Crystal; Case; Theory; Bader charge on La for defect charge state q = +1 [e]
orthorhombic GeSe; lanthanum dopant on a germanium site; r2SCAN+rVV10; 1.78